{"formula": "Mg3Nb6O11", "sg": "P-3m1", "xc": "HSE06 (on a learned potential's structures, which DFT didn't relax again where its forces were small, with any size correction from that potential's own relaxations, and in HSE06's lattice)", "remark": "here with no correction for the supercell's size", "HSE06-calculated migration energy E_m of Cu_i along the easiest route [eV]": 1.269}
{"formula": "BaGe4O9", "sg": "P321, #150", "xc": "a search for hops corrected in HSE06 (with a learned potential, which alone relaxed some or all structures)", "HSE06-calculated migration energy E_m of Cu_i along the easiest route [eV]": 1.276}
{"formula": "Ca3Y2Si3O12", "sg": "Ia-3d", "xc": "a search for hops corrected in HSE06 (with a learned potential, which alone relaxed some or all structures)", "HSE06-calculated migration energy E_m of Cu_i along the easiest route [eV]": 0.313}
{"formula": "Ca2CrNbO6", "sg": "P21/c, #14", "xc": "a search for hops corrected in HSE06 (with a learned potential, which alone relaxed some or all structures)", "HSE06-calculated migration energy E_m of Cu_i along the easiest route [eV]": 0.628}
{"formula": "dolomite-type BaTi(BO3)2", "sg": "R-3", "xc": "HSE06 (on a learned potential's structures, which DFT didn't relax again where its forces were small, with any size correction from that potential's own relaxations, and in HSE06's lattice)", "HSE06-calculated migration energy E_m of Cu_i along the easiest route [eV]": 0.125}
{"formula": "SrV2O6", "sg": "Pnma, #62", "xc": "HSE06 (on a learned potential's structures, which DFT didn't relax again where its forces were small, with any size correction from that potential's own relaxations, and in HSE06's lattice)", "HSE06-calculated migration energy E_m of Cu_i along the easiest route [eV]": 0.571}
{"formula": "CaV2O6", "sg": "C2/m, #12", "xc": "a search for hops corrected in HSE06 (with a learned potential, which alone relaxed some or all structures)", "remark": "here with no correction for the supercell's size", "HSE06-calculated migration energy E_m of Cu_i along the easiest route [eV]": 0.335}
{"formula": "tetragonal perovskite PbTiO3", "xc": "a search for hops corrected in HSE06 (with a learned potential, which alone relaxed some or all structures)", "HSE06-calculated migration energy E_m of Cu_i along the easiest route [eV]": 0.729}